Computed values

Task: estimate the GW (G0W0@r2SCAN) result for monoclinic Zn₆S₂SeTe₃ [Cm].
Answer: calculated bandgap 2.02 eV

Q: What does HISS give for the (110) surface of tetragonal Al₅TaTi₄ [P4/mmm] (4.0 Å thick)?
A: The calculated bandgap is 0.00 eV.

Task: estimate the hybrid DFT (HSE06) result for monoclinic ordered Al₀.₅Ga₁.₅Se₃ [Cm].
Answer: calculated bandgap 2.80 eV

Q: What does hybrid DFT (HSE06) give for the (111) surface of L12 Rh₃Ta (13.3 Å thick)?
A: The calculated bandgap is 0.00 eV.

Task: estimate the TASK result for the (110) surface of tetragonal HgBeS₂ [I4̄2d] (5.8 Å thick).
Answer: calculated bandgap 3.06 eV

Q: What does hybrid DFT (HSE06) give for the (110) surface of Nb5S2 [I4/mmm] (7.1 Å film)?
A: The calculated bandgap is 0.00 eV.

Q: What does r2SCAN+SOC give for the (101̄0) surface of hexagonal Ga₃RuZr₂ [P6₃/mmc] (13.5 Å thick)?
A: The calculated bandgap is 0.00 eV.

Q: What does HISS give for the (100) surface of Mg2ZnS2Se [Cmc21] (17.9 Å film)?
A: The calculated bandgap is 4.30 eV.

Task: estimate the SCAN+rVV10 result for rhombohedral Ag₂CaLi₂As₂ [R3̄m].
Answer: calculated bandgap 0.00 eV

Task: estimate the DFT (LDA) result for a sheet of monoclinic PtSnVSe₆ [Cm] (1-layer slab).
Answer: calculated bandgap 0.19 eV

Task: estimate the hybrid DFT (HSE06) result for the (110) surface of half-Heusler IrTiAs [F4̄3m] (4.2 Å thick).
Answer: calculated bandgap 0.52 eV

Q: What does DFT-PBEsol give for the (101̄0) surface of trigonal Ag₂PtMg₆ [P3̄m1] (4.1 Å thick)?
A: The calculated bandgap is 0.00 eV.

Task: estimate the hybrid DFT (HSE06) result for PtTeCl2 [P-1].
Answer: calculated bandgap 1.85 eV

Q: What does hybrid DFT (HSE06) give for the (010) surface of SrLaO4 [Cm] (6.1 Å film)?
A: The calculated bandgap is 0.00 eV.

Q: What does DFT (r2SCAN) give for Cd3Y3Au2Ag [P-62m]?
A: The calculated bandgap is 0.00 eV.

Task: estimate the DFT (r2SCAN) result for the (112̄0) surface of rhombohedral Pd₃Mo [R3̄m] (6.9 Å thick).
Answer: calculated bandgap 0.00 eV

Task: estimate the WC result for the (110) surface of tetragonal Zn₂AgY₃ [P4/mmm] (7.5 Å thick).
Answer: calculated bandgap 0.00 eV

Q: What does hybrid DFT (HSE06) give for tetragonal Bi₂Sc₂Sr₂S [I4/mmm]?
A: The calculated bandgap is 0.00 eV.

Q: What does DFT-PBEsol give for the (112̄0) surface of rhombohedral TiLu₂MgO₆ [R3̄] (5.4 Å thick)?
A: The calculated bandgap is 3.48 eV.

Q: What does LC-ωPBE give for monoclinic ZnGePAs [Cc]?
A: The calculated bandgap is 5.93 eV.

Q: What does r2SCAN+rVV10 give for monoclinic Ni₉Nb₄Ti₂ [Cm]?
A: The calculated bandgap is 0.00 eV.

Task: estimate the hybrid DFT (HSE06) result for a sheet of hexagonal BN (2-layer-thick film).
Answer: calculated bandgap 5.74 eV
In experiments on BN (hexagonal, P63/mmc), the band gap is 5.9 eV (monolayer, 298 K, approximate value).

Q: What does HSE03 give for the (010) surface of ZrVS4 [Pc] (12.0 Å film) (remark: doubtful)?
A: The calculated bandgap is 0.35 eV.

Q: What does HSEsol give for the (112̄0) surface of rhombohedral NbHf₂TiC₄ [R3m] (8.0 Å thick)?
A: The calculated bandgap is 0.00 eV.